DFT results

According to transition-state theory on rev-vdW-DF2//r2SCAN+rVV10 (no better than guessing on published processes), the initial uptake of (cyclopentadienyl)tris(dimethylamido)hafnium after the inhibitor trimethoxy(propyl)silane (100 Pa; a full layer wherever it stays) on clean (111) surface of copper in comparison with amorphous SiO2 bearing 4.1 OH per square nanometer (precursor partial pressure 10 Pa) (remark: this method missed its lab check on sticking probabilities; first steps on ideal surfaces, not a film's selectivity; one patch of a glass that a learned potential made; the slab has a lower form; this approach missed its lab check on selectivity; uptake on Cu(111) may be too high) has a log10 of the ratio of the uptake rate on Cu(111) to that on SiO2 at 150 °C of -1.6, a log10 of the ratio of the uptake rate on Cu(111) to that on SiO2 at 250 °C of -2.5 and a log10 of the ratio of the uptake rate on Cu(111) to that on SiO2 at 350 °C of -3.1.